Relaxed structures from a DFT study of the reaction NH2* → NH* + H* (ligand's decomposition on a metal; following NH3 → NH2* + H) on bare Al(111)

They can include metastable forms and reference structures, such as a clean host or a free molecule. Learned potentials proposed many of the starting structures, and made any amorphous part.

A slab (Al64H2N), relaxed in r2SCAN+rVV10 with the first 32 atoms held:
67
Lattice="11.281 0 0 -5.6405 9.7696 0 0 0 22.5" pbc="T T F"
Al 0 1.628 6
Al 2.82 1.628 6
Al 5.641 1.628 6
Al 8.461 1.628 6
Al -1.41 4.071 6
Al 1.41 4.071 6
Al 4.23 4.071 6
Al 7.051 4.071 6
Al -2.82 6.513 6
Al 0 6.513 6
Al 2.82 6.513 6
Al 5.641 6.513 6
Al -4.23 8.956 6
Al -1.41 8.956 6
Al 1.41 8.956 6
Al 4.23 8.956 6
Al 1.41 0.814 8.303
Al 4.23 0.814 8.303
Al 7.051 0.814 8.303
Al 9.871 0.814 8.303
Al 0 3.257 8.303
Al 2.82 3.257 8.303
Al 5.64 3.257 8.303
Al 8.461 3.257 8.303
Al -1.41 5.699 8.303
Al 1.41 5.699 8.303
Al 4.23 5.699 8.303
Al 7.051 5.699 8.303
Al -2.82 8.141 8.303
Al 0 8.141 8.303
Al 2.82 8.141 8.303
Al 5.641 8.141 8.303
Al 9.841 2.459 10.54
Al 8.475 -0.001 10.589
Al 1.431 2.423 10.598
Al 4.225 2.431 10.594
Al 7.045 2.447 10.588
Al 0.007 4.873 10.589
Al 2.833 4.87 10.606
Al 5.646 4.882 10.599
Al 8.453 4.887 10.588
Al -4.223 7.337 10.594
Al -1.394 7.309 10.558
Al 1.438 7.311 10.589
Al 4.25 7.323 10.606
Al -5.613 9.761 10.598
Al 0.024 9.765 10.558
Al 2.806 0.008 10.685
Al -0.158 1.719 12.753
Al -1.282 8.881 12.794
Al 5.625 1.604 12.902
Al 8.397 1.643 12.895
Al 1.412 4.038 12.911
Al 4.225 4.045 12.936
Al -1.455 4.119 12.895
Al 7.028 4.083 12.905
Al -2.807 6.537 12.902
Al 0.043 6.471 12.902
Al 2.848 6.497 12.919
Al 5.66 6.53 12.937
Al 1.469 8.939 12.902
Al 4.26 8.97 12.911
Al 2.838 1.616 13.065
Al -4.212 8.946 13.065
N 2.062 0.438 14.482
H 2.753 0.039 15.117
H 1.332 0.859 15.055

A slab (Al64H2N), relaxed in r2SCAN+rVV10 with the first 32 atoms held:
67
Lattice="11.281 0 0 -5.6405 9.7696 0 0 0 22.5" pbc="T T F"
Al 0 1.628 6
Al 2.82 1.628 6
Al 5.64 1.628 6
Al 8.461 1.628 6
Al -1.41 4.071 6
Al 1.41 4.071 6
Al 4.23 4.071 6
Al 7.051 4.071 6
Al -2.82 6.513 6
Al 0 6.513 6
Al 2.82 6.513 6
Al 5.64 6.513 6
Al -4.23 8.956 6
Al -1.41 8.956 6
Al 1.41 8.956 6
Al 4.23 8.956 6
Al 1.41 0.814 8.303
Al 4.23 0.814 8.303
Al 7.051 0.814 8.303
Al 9.871 0.814 8.303
Al 0 3.257 8.303
Al 2.82 3.257 8.303
Al 5.64 3.257 8.303
Al 8.461 3.257 8.303
Al -1.41 5.699 8.303
Al 1.41 5.699 8.303
Al 4.23 5.699 8.303
Al 7.051 5.699 8.303
Al -2.82 8.141 8.303
Al 0 8.141 8.303
Al 2.82 8.141 8.303
Al 5.64 8.141 8.303
Al 5.671 4.902 10.54
Al 2.814 0.009 10.594
Al 4.203 2.434 10.597
Al 7.037 2.442 10.589
Al 9.848 2.437 10.56
Al -2.814 4.89 10.588
Al 0.004 4.873 10.594
Al 2.799 4.865 10.597
Al -4.222 7.33 10.588
Al -1.416 7.324 10.599
Al 1.397 7.312 10.607
Al 4.223 7.316 10.589
Al -0.02 9.765 10.605
Al 2.794 9.755 10.589
Al 5.624 9.752 10.558
Al 1.425 2.449 10.685
Al -0.129 1.555 12.795
Al 4.391 4.163 12.755
Al 5.613 1.642 12.909
Al 8.401 1.616 12.907
Al -1.398 4.05 12.907
Al 7.114 4.091 12.894
Al -2.8 6.533 12.904
Al 0.002 6.491 12.94
Al 2.816 6.48 12.911
Al 5.683 6.562 12.891
Al 1.385 8.94 12.92
Al 4.189 8.914 12.9
Al -4.244 8.982 12.906
Al -1.426 8.975 12.937
Al 2.804 1.618 13.066
Al 1.39 4.058 13.061
N 2.17 2.882 14.479
H 1.479 2.483 15.114
H 2.898 3.306 15.052

A slab (Al64H2N), relaxed in r2SCAN+rVV10 with the first 32 atoms held:
67
Lattice="11.281 0 0 -5.6405 9.7696 0 0 0 22.5" pbc="T T F"
Al 0 1.628 6
Al 2.82 1.628 6
Al 5.64 1.628 6
Al 8.461 1.628 6
Al -1.41 4.071 6
Al 1.41 4.071 6
Al 4.23 4.071 6
Al 7.051 4.071 6
Al -2.82 6.513 6
Al 0 6.513 6
Al 2.82 6.513 6
Al 5.64 6.513 6
Al -4.23 8.956 6
Al -1.41 8.956 6
Al 1.41 8.956 6
Al 4.23 8.956 6
Al 1.41 0.814 8.303
Al 4.23 0.814 8.303
Al 7.051 0.814 8.303
Al 9.871 0.814 8.303
Al 0 3.257 8.303
Al 2.82 3.257 8.303
Al 5.64 3.257 8.303
Al 8.461 3.257 8.303
Al -1.41 5.699 8.303
Al 1.41 5.699 8.303
Al 4.23 5.699 8.303
Al 7.051 5.699 8.303
Al -2.82 8.141 8.303
Al 0 8.141 8.303
Al 2.82 8.141 8.303
Al 5.64 8.141 8.303
Al -0.006 0.016 10.591
Al 8.463 0.001 10.573
Al -1.399 2.43 10.591
Al 4.223 2.446 10.609
Al 7.058 2.45 10.568
Al -2.823 4.888 10.59
Al -0.002 4.889 10.563
Al 2.82 4.877 10.609
Al 5.645 4.887 10.576
Al -4.228 7.323 10.59
Al -1.409 7.328 10.592
Al 1.405 7.337 10.568
Al 4.241 7.33 10.568
Al -2.817 9.765 10.562
Al 0.006 9.76 10.568
Al 1.371 2.42 10.67
Al 5.687 1.602 12.834
Al 2.821 6.566 12.834
Al 2.841 1.555 12.916
Al 8.449 1.626 12.877
Al -1.415 4.088 12.876
Al 1.357 4.125 12.916
Al 4.28 4.099 12.933
Al 7.047 4.071 12.91
Al -2.816 6.516 12.908
Al 0.003 6.528 12.909
Al 5.639 6.509 12.91
Al -4.218 8.944 12.875
Al 4.222 8.947 12.877
Al -1.395 8.951 12.91
Al 1.412 8.956 12.891
Al -0.062 1.593 13.144
N 2.807 3.249 13.835
H 0.16 1.727 14.746
H 2.783 3.235 14.854

A slab (Al64H2N), relaxed in r2SCAN+rVV10 with the first 32 atoms held:
67
Lattice="11.281 0 0 -5.6405 9.7696 0 0 0 22.5" pbc="T T F"
Al 0 1.628 6
Al 2.82 1.628 6
Al 5.64 1.628 6
Al 8.461 1.628 6
Al -1.41 4.071 6
Al 1.41 4.071 6
Al 4.23 4.071 6
Al 7.051 4.071 6
Al -2.82 6.513 6
Al 0 6.513 6
Al 2.82 6.513 6
Al 5.64 6.513 6
Al -4.23 8.956 6
Al -1.41 8.956 6
Al 1.41 8.956 6
Al 4.23 8.956 6
Al 1.41 0.814 8.303
Al 4.23 0.814 8.303
Al 7.051 0.814 8.303
Al 9.871 0.814 8.303
Al 0 3.257 8.303
Al 2.82 3.257 8.303
Al 5.64 3.257 8.303
Al 8.461 3.257 8.303
Al -1.41 5.699 8.303
Al 1.41 5.699 8.303
Al 4.23 5.699 8.303
Al 7.051 5.699 8.303
Al -2.82 8.141 8.303
Al 0 8.141 8.303
Al 2.82 8.141 8.303
Al 5.64 8.141 8.303
Al 8.466 0.005 10.587
Al 1.409 2.433 10.641
Al 4.227 2.443 10.604
Al 7.057 2.44 10.571
Al 9.851 2.448 10.563
Al -2.823 4.889 10.593
Al -0.009 4.889 10.577
Al 2.816 4.881 10.614
Al 5.641 4.886 10.575
Al -4.222 7.314 10.581
Al -1.415 7.324 10.601
Al 1.406 7.337 10.573
Al 4.246 7.34 10.579
Al -5.63 9.766 10.601
Al -2.831 9.763 10.605
Al -0.002 9.76 10.577
Al -0.091 1.64 12.848
Al 5.698 1.596 12.845
Al 2.829 6.568 12.843
Al 2.89 1.558 12.941
Al 8.45 1.631 12.907
Al -1.422 4.072 12.919
Al 1.348 4.09 12.928
Al 4.283 4.106 12.925
Al 7.049 4.06 12.911
Al -2.812 6.484 12.92
Al 0.007 6.508 12.92
Al 5.645 6.496 12.917
Al -4.215 8.878 12.903
Al -1.398 8.936 12.921
Al 1.418 8.956 12.909
Al 4.245 8.957 12.904
H 1.378 0.811 13.775
N 2.82 3.251 13.844
H 2.83 3.252 14.862

A slab (Al64H2N), relaxed in r2SCAN+rVV10 with the first 32 atoms held:
67
Lattice="11.281 0 0 -5.6405 9.7696 0 0 0 22.5" pbc="T T F"
Al 0 1.628 6
Al 2.82 1.628 6
Al 5.64 1.628 6
Al 8.461 1.628 6
Al -1.41 4.071 6
Al 1.41 4.071 6
Al 4.23 4.071 6
Al 7.051 4.071 6
Al -2.82 6.513 6
Al 0 6.513 6
Al 2.82 6.513 6
Al 5.64 6.513 6
Al -4.23 8.956 6
Al -1.41 8.956 6
Al 1.41 8.956 6
Al 4.23 8.956 6
Al 1.41 0.814 8.303
Al 4.23 0.814 8.303
Al 7.051 0.814 8.303
Al 9.871 0.814 8.303
Al 0 3.257 8.303
Al 2.82 3.257 8.303
Al 5.64 3.257 8.303
Al 8.461 3.257 8.303
Al -1.41 5.699 8.303
Al 1.41 5.699 8.303
Al 4.23 5.699 8.303
Al 7.051 5.699 8.303
Al -2.82 8.141 8.303
Al 0 8.141 8.303
Al 2.82 8.141 8.303
Al 5.64 8.141 8.303
Al 1.414 2.445 10.528
Al 0.006 0.001 10.58
Al 8.469 0.005 10.606
Al -1.406 2.447 10.58
Al 7.05 2.443 10.583
Al 4.226 2.477 10.641
Al 0.004 4.893 10.575
Al 2.848 4.864 10.64
Al 5.632 4.88 10.592
Al 8.452 4.894 10.575
Al -1.411 7.327 10.595
Al 1.407 7.328 10.606
Al 4.232 7.327 10.583
Al 7.054 7.315 10.574
Al -2.811 9.769 10.575
Al -0.001 9.766 10.606
Al -1.477 4.117 12.849
Al -4.223 8.874 12.849
Al 2.891 1.543 12.879
Al -0.037 1.608 12.896
Al 5.662 1.617 12.902
Al 8.482 1.636 12.928
Al 7.066 4.057 12.886
Al 1.372 4.173 12.879
Al -2.816 6.515 12.899
Al -0.014 6.529 12.938
Al 2.821 6.536 12.902
Al 5.636 6.533 12.886
Al -1.403 8.935 12.939
Al 1.421 8.961 12.923
Al 4.249 8.971 12.928
Al 4.345 4.136 13.139
N 1.46 2.47 13.774
H 3.911 3.886 14.683
H 1.499 2.493 14.795

A slab (Al64H2N), relaxed in r2SCAN+rVV10 with the first 32 atoms held:
67
Lattice="11.281 0 0 -5.6405 9.7696 0 0 0 22.5" pbc="T T F"
Al 0 1.628 6
Al 2.82 1.628 6
Al 5.64 1.628 6
Al 8.461 1.628 6
Al -1.41 4.071 6
Al 1.41 4.071 6
Al 4.23 4.071 6
Al 7.051 4.071 6
Al -2.82 6.513 6
Al 0 6.513 6
Al 2.82 6.513 6
Al 5.64 6.513 6
Al -4.23 8.956 6
Al -1.41 8.956 6
Al 1.41 8.956 6
Al 4.23 8.956 6
Al 1.41 0.814 8.303
Al 4.23 0.814 8.303
Al 7.051 0.814 8.303
Al 9.871 0.814 8.303
Al 0 3.257 8.303
Al 2.82 3.257 8.303
Al 5.64 3.257 8.303
Al 8.461 3.257 8.303
Al -1.41 5.699 8.303
Al 1.41 5.699 8.303
Al 4.23 5.699 8.303
Al 7.051 5.699 8.303
Al -2.82 8.141 8.303
Al 0 8.141 8.303
Al 2.82 8.141 8.303
Al 5.64 8.141 8.303
Al 1.408 2.442 10.605
Al 7.059 2.438 10.572
Al 9.861 2.447 10.566
Al 4.229 2.461 10.609
Al -2.823 4.892 10.588
Al -0.009 4.891 10.571
Al 2.836 4.875 10.61
Al 5.604 4.864 10.587
Al -4.226 7.321 10.588
Al -1.413 7.325 10.593
Al 1.401 7.336 10.58
Al 4.231 7.337 10.572
Al -2.819 9.759 10.571
Al 0.003 9.758 10.579
Al 2.818 9.768 10.577
Al 5.639 9.759 10.566
Al -0.039 1.605 12.829
Al 2.854 1.591 12.902
Al 5.681 1.638 12.857
Al 8.47 1.628 12.889
Al -1.398 4.07 12.901
Al 1.396 4.118 12.903
Al 7.056 4.065 12.865
Al -2.808 6.519 12.909
Al 0.008 6.521 12.911
Al 2.848 6.544 12.857
Al 5.639 6.52 12.866
Al -4.225 8.966 12.901
Al -1.399 8.957 12.913
Al 1.415 8.959 12.9
Al 4.235 8.964 12.89
N 2.762 3.222 13.909
Al 4.435 4.188 13.87
H 2.509 3.075 14.888
H 4.827 4.415 15.411
